Computed values

At the N12 level, HfTiSi (P4/nmm, no. 129) (remark: without LO-TO splitting) shows a highest optical phonon frequency at Γ of 357 1/cm.

At the WC level, SnGeSi₄ (P3m1, no. 156) (at p = 2 GPa) (remark: doubtful: the gap is so narrow that the bands may be crossed or inverted) shows a theoretical bandgap energy of 0.02 eV.

According to r²SCAN, MnP-type PtGe (Pnma, no. 62) (+3% biaxial strain in (001), no Poisson relaxation) has a density of states within about 0.2 eV of the Fermi energy of 0.247 states/eV per atom, a total energy per atom referenced to zero strain of 30.02 meV atom⁻¹ and a mean in-plane stress σ∥ (positive = tensile) of 8.920 GPa.

At the PET-MAD-S 1.6 (machine-learned potential) level, Li₂SrCaAs₂ (P3̄m1, no. 164) shows a C44 of 36.93 GPa, a Poisson's ratio νH in the Hill approximation of 0.175, a vL (polycrystal) of 5.045 km s⁻¹, a S-wave velocity of the polycrystalline material of 3.167 km s⁻¹ and a θD from the mean sound velocity of 369.5 K.

At the HSE06 level, Al₃BN₂As₂ (Cm, no. 8) shows a volume per atom of 13.9 Å³ per atom.

According to rVV10, TlSnI3 (R-3) has a B0 of 17 GPa.

According to HSE06, GaBP₂ (P3m1, no. 156) has a theoretical bandgap energy of 1.08 eV.

According to MS1, RuRhAl₂ (Fm3̄m, no. 225) has a density of states within about 0.2 eV of the Fermi energy of 0.256 states/eV per atom and a Fermi-surface average of vF of 9.104 10⁵ m/s.

According to PET-OMat-S (machine-learned potential), Cd₆S₅Se (P31m, no. 157) has a volume per atom of 26.8 Å³ per atom.

According to LDA, AgBC4N4 (P-43m) (+2.25% uniaxial strain along [111]) has an average ε∞ of 2.526, a long-wavelength index of refraction (isotropic average) of 1.589 and an optical anisotropy Δn (ne − no) of 0.021.

According to r²SCAN, beta-MoB (Cmcm, no. 63) (+1% biaxial strain in (010), no Poisson relaxation) (remark: without LO-TO splitting) has a highest optical phonon frequency at Γ of 663 1/cm.

At the PET-OMat-S (machine-learned potential) level, SrCaNi₂Zn (Imm2, no. 44) (remark: without LO-TO splitting) shows a highest optical phonon frequency at Γ of 204 1/cm.

According to r²SCAN, MgSc₃C (Pm3̄m, no. 221) has a ΔHf of -0.43 eV atom⁻¹.

According to HSE06, Ni₅Sb (Cmmm, no. 65) has a density of states within about 0.2 eV of the Fermi energy of 0.572 states/eV per atom.

At the PBEsol+U level, Cu3AlNi2O6 (C2/m) shows a density of states within about 0.4 eV of the Fermi energy of 0.343 states/eV per atom, an electron spin polarization in an energy window around EF of 90.03 % and a maximum local spin moment of 1.506 Bohr magnetons.

At the PBEsol level, K₂Li₄AsSb (Pmm2, no. 25) shows a volume per atom of 24.8 Å³ per atom.

At the PET-OMAD-S (machine-learned potential) level, CdHgSTe (Pmm2, no. 25) shows a softest optical mode frequency at q = 0 (negative if unstable) of 20.02 1/cm.

At the PBEsol level, Cu₂Au (Immm, no. 71) shows a volume per atom of 13.3 Å³ per atom.

According to PBEsol, LuZnPO (R3̄m, no. 166) has a softest optical mode frequency at q = 0 (negative if unstable) of 79.76 1/cm.

At the HSE06 level, GdKO₂ (R3̄m, no. 166) shows a theoretical bandgap energy of 2.14 eV.

According to MACE-MPA-0+D3(BJ) (machine-learned potential), RbK4AuBi2 (R-3m) has a C44 of 2.59 GPa and a Poisson's ratio νH in the Hill approximation of 0.346.

At the HISS level, CaIr₂SiGe (I4mm, no. 107) shows a softest optical mode frequency at q = 0 (negative if unstable) of 131.7 1/cm.

At the HSE06 level, ScGaN₂ (Cm, no. 8) (under uniaxial strain of -1% in the [010] direction) shows a theoretical Eg^dir of 3.091 eV, a total energy per atom referenced to zero strain of 0.802 meV atom⁻¹ and a tension-positive uniaxial stress of -2.085 GPa.

At the HSE06+BSE level, Rb₃GaF₆ (P1̄, no. 2) shows an Eb (lowest direct exciton) of 1.952 eV, a spectral position of the lowest-energy bright exciton of 6.782 eV and an index of refraction at 589 nm (excitons included) of 1.502.

According to HSE06, La₂RuGe (Amm2, no. 38) has a ΔHf of -0.65 eV atom⁻¹.

At the PBEsol level, ScPdNi₄ (F4̄3m, no. 216) (under uniaxial strain of +3% in the [110] direction) shows a volume per atom of 12.6 Å³ per atom.

At the r²SCAN level, Li2HgBr4 (I-42m) (at 1.5 GPa) shows a unit cell dimension a of 5.743 Å, a unit cell dimension c of 11.36 Å, a crystallographic density Dx of 4.735 g/cc, an average nearest-neighbor distance ⟨dNN⟩ of 2.501 Å, a shortest Li–neighbor distance in the first coordination shell of 2.478 Å and a longest Li bond length in the first coordination shell of 2.478 Å.

At the PBEsol level, BaCdOSe (P6₃mc, no. 186) shows an electron effective mass m* of 0.19 m_0.

According to HSE06, Sr₂Mg₂Pt₂Si₃Ge (C2, no. 5) has a softest optical mode frequency at q = 0 (negative if unstable) of 70.08 1/cm.

According to PBEsol, Sc₂SbSe (P4/mmm, no. 123) has a volume per atom of 22.2 Å³ per atom.

According to PBEsol, Hf₂WPd (P4/mmm, no. 123) (under uniaxial strain of +1.5% in the [110] direction) has a softest optical mode frequency at q = 0 (negative if unstable) of 90.71 1/cm.

According to LDA, ZrSn₂S₆ (R3̄, no. 148) has a VRH shear modulus G of 21.27 GPa, an aggregate Young's modulus Y (VRH) of 53.96 GPa, a C11 of 116.6 GPa, a C12 of 38.26 GPa, a C13 of 19.34 GPa and a C33 of 33.88 GPa.